Calculated properties

Compound  System  Method  Remark  Result
zinc-blende Ge0.5Si0.5  lanthanum incorporated on the germanium sublattice, ordered structure, charge state -1, off-center La resembling an interstitial–vacancy pair, free-carrier scattering neglected, defect concentration 1 × 10²⁰ cm⁻³  r2SCAN + T-matrix and Boltzmann transport  this method missed its lab check on dopants that give free carriers; the real, disordered material conducts heat much less well; rough, as an atom is too loosely held to be harmonic  lattice thermal conductivity at 300 K (with only the defect's mass change) 66.2 W/(m K); lattice thermal conductivity at 300 K (with only the defect's force-constant change) 22.3 W/(m K)
reduced-density amorphous InGaZnO4 (ρ = 5.24 g cm⁻³)  In atom (bonded to 5 O; 3.66 Å from the defect) at an O vacancy (charge 0; the missing O was bonded to 2 In and 2 Zn; nearest metals In at 1.5 Å, Zn at 2.3 Å, In at 2.3 Å, Zn at 3.3 Å and Ga at 3.4 Å)  HSE06 on r2SCAN geometries  such values missed their lab check, which had only other elements; a learned potential made the glass  quadrupole coupling C_Q of ¹¹⁵In 194 MHz
(001)-oriented SrMoO3/P4mm-BaTiO3/SrMoO3 heterostructure with SrO-terminated electrodes under short-circuit boundary conditions  17 cation planes thick, ending in TiO2, cubic perovskite SrMoO3 strained to fit the film, abrupt single-domain model, planes counted from the interface that the polarization points away from  r2SCAN+rVV10  not checked against measurements  density of states at the Fermi level in cation plane 7 0.021 per eV per cation; density of states at the Fermi level in cation plane 8 0.00058 per eV per cation; density of states at the Fermi level in cation plane 9 0.071 per eV per cation; density of states at the Fermi level in cation plane 10 0.0016 per eV per cation; density of states at the Fermi level in cation plane 11 0.19 per eV per cation; density of states at the Fermi level in cation plane 12 0.0037 per eV per cation
H-transfer step from adsorbed HCHO to the Rh(111) surface, HCHO* → HCO* + H*  -  RPBE//rev-vdW-DF2  -  activation barrier from the adsorbed reactant 0.14 eV; energy of the transition state relative to the gas-phase reactant -0.21 eV
e + PbCl3 → Cl + PbCl2+ + 2e (dissociative ionization, gas phase)  -  CCSD(T)//ωB97X-D3(BJ)  not checked against measurements  thermochemical threshold energy at 0 K 11.01 eV
elementary step *Si3H8 + *Cl → *SiH3SiH2SiH2 + *HCl on the Si-terminated RhSi(011) surface (MnP structure, b < a < c)  -  harmonic transition-state theory on rev-vdW-DF2  this method missed its lab check on barriers; only an estimate, as no saddle converged  log10 of the forward rate constant in s⁻¹ (200 °C, per site at unit coverages) 1.6; log10 of the forward rate constant in s⁻¹ (300 °C, per site at unit coverages) 3.8; log10 of the forward rate constant in s⁻¹ (400 °C, per site at unit coverages) 5.4; log10 of the backward rate constant in s⁻¹ (300 °C, per site at unit coverages) 4.1
cubic BAs  tin incorporated on the boron sublattice, using elemental reference phases for the atomic chemical potentials  r2SCAN with HSE06 band edges  not converged with the cell's size; not checked against measurements  formation energy with Fermi level in mid gap 3.78 eV; most stable charge with Fermi level in mid gap 1 e
SiH2Cl2 adsorbed on Ni-terminated δ-Ni2Si(100) (axes b < a < c) precovered with 2.9 CH2CHCH2 per nm²  1.05 nm² of surface per periodic cell  rev-vdW-DF2  the layer rearranges into a higher form than its reference, and a lower one may exist  net Bader charge on the adsorbate -0.22 e; work function change on adsorption 0.33 eV; highest harmonic wavenumber of the adsorbate 1660 cm-1
amorphous multicomponent oxide with In, Ga and Zn cations in a mole ratio of 5:1:6  Zn atom (bonded to 4 O; 3.93 Å from the defect) at an O vacancy (charge 0; the missing O was bonded to 1 In, 1 Ga and 2 Zn; nearest metals Ga at 1.5 Å, In at 2.0 Å, Zn at 2.1 Å, Zn at 2.8 Å and Zn at 2.9 Å)  HSE06 on r2SCAN geometries  such values missed their lab check; a learned potential made the glass  quadrupole coupling C_Q of ⁶⁷Zn 22.7 MHz
wurtzite AlN co-doped with 25% Mg and 25% Zr on the cation sublattice, with the dopants forming complete columns along the c axis  Al24Mg12Zr12N48 cell at its equilibrium lattice parameters  HSE06 hybrid DFT  -  longitudinal sound speed along c at open circuit 8.08 km/s
polar orthorhombic (Pca21) Hf0.5Zr0.5O2 with La on 6.25% of the cation sites and compensating vacancies on 1.56% of the O sites  (001) film, εxx = εyy = +2%, single SQS cell (Hf15Zr15La2O63)  DFT (PBEsol)  not checked against measurements  mean static permittivity (at fixed strain) 27.9; static permittivity normal to the film (at fixed strain) 28.6; mean optical permittivity 5.27; static permittivity along the long axis a (at fixed strain) 23.7; static permittivity along b (at fixed strain) 31.3; static permittivity along the polar axis c (at fixed strain) 28.6
adsorbed N2O on β-Si3N4(0001) with surface densities of 6.0 nm⁻² NH2 and 6.0 nm⁻² NH  molecularly adsorbed at 0.67 per nm²  ωB97M-V//r2SCAN+rVV10  not checked against measurements  adsorption energy (negative if bound) -0.27 eV